When a neutral La vacancy (site 1 of 4) in La7Ir2Te2 (Imm2) (33-atom cell, from the pure elements) is calculated with PET-MAD-S 1.6 (machine-learned potential), the defect formation enthalpy ΔHf is 1.35 eV.
We ran DFT-r2SCAN on the neutral v(Y) defect in orthorhombic MnSiY (Pnma) (cell size N_atoms = 24) and found that its DOS within ~0.4 eV of EF is 0.555 states/eV per atom, its spin polarization P close to the Fermi level is 4.73 %, its net spin magnetic moment per cell is 0.789 μ_B and its max. atomic spin moment ms is 3.916 μ_B.
When cubic TcV(110) surface (Pm-3m) (t_film = 4.2 Å) is calculated with DFT-PBEsol, the work function φ is 4.59 eV.
We ran MACE-MPA-0 (machine-learned potential) on monoclinic CdK2O4Pb (P2/m) and found that its heat of formation is -1.36 eV/atom.
We ran DFT-r2SCAN on V2Pd3 (Cmcm) and found that its DOS within ~0.2 eV of EF is 1.242 states/eV per atom.
We ran SevenNet-0 (machine-learned potential) on orthorhombic La2Mg4PdPt (Amm2) and found that its atomic volume is 23.9 Å3/atom.
We ran PET-OMat-S (machine-learned potential) on tetragonal Ni2Ti3 (P4/mmm) and found that its C44 is 56.55 GPa, its Voigt-Reuss-Hill Poisson ratio ν_VRH is 0.371, its polycrystalline longitudinal elastic wave velocity vl is 5.578 km s⁻¹, its polycrystalline shear wave velocity is 2.524 km s⁻¹ and its Debye characteristic temperature from elastic data is 349.4 K.
When tetragonal AgAs2Ce(100) surface (P4/nmm) (t_film = 6.1 Å) is calculated with DFT-PBEsol, the DOS within ~0.2 eV of EF is 1.563 states/eV per atom, the spin polarization P close to the Fermi level is 58.77 % and the max. atomic spin moment ms is 0.632 μ_B.
We ran evGW0@r²SCAN on tetragonal ordered ZnS0.25Se0.75 (P-4m2) and found that its calculated largest spacing between adjacent energy levels near the Fermi level is 2.682 eV and its calculated occupied-unoccupied gap is 2.682 eV.
When the S(Cl) defect in elpasolite cesium sodium bismuth chloride (substitution level 1/18) is calculated with DFT-r2SCAN, the a is 10.89 Å, the ⟨d⟩ from the doped site to its 2 NNs is 2.757 Å and the lattice volume change on a per-atom basis is 0.449 %.
We ran DFT-r2SCAN on the C(B) defect in tetragonal B2FeIr5Sc2 (P4/mbm) (substitution level 1/8) and found that its energy of substitution is 2.54 eV.
When Cu substituting for Ag in Ag2ZnIn (I4/mmm) (1 in 16) is calculated with DFT-r2SCAN, the a is 4.200 Å, the c lattice constant is 7.973 Å, the ⟨d⟩ from the doped site to its 12 NNs is 2.861 Å and the lattice volume change on a per-atom basis is -1.110 %.
When the Zr(Ti) defect (site 1 of 2) in monoclinic Cu2O8Ti3 (C2/m) (substitution level 1/6) is calculated with r²SCAN+D3(BJ)-ATM (remark: not the ground state), the net spin magnetic moment per cell is 4 μ_B and the max. atomic spin moment ms is 0.679 μ_B.
We ran r²SCAN+rVV10 on the neutral Li(i) defect in cubic CuFe4MnO8 (F-43m) (28-atom supercell, referenced to the pure elements) (remark: doubtful: it includes the strain energy of another functional's geometry) and found that its defect formation enthalpy ΔHf is -1.59 eV.
When the Li(Sn) defect in alpha-tin (substitution level 1/32) is calculated with r²SCAN+rVV10 (remark: doubtful), the energy of substitution is 1.30 eV.
When the I(S) defect in tetragonal germanium disulfide (I-42d) (substitution level 1/20) is calculated with DFT (LDA) (remark: doubtful: it includes the strain energy of another functional's geometry), the energy of substitution is 1.01 eV.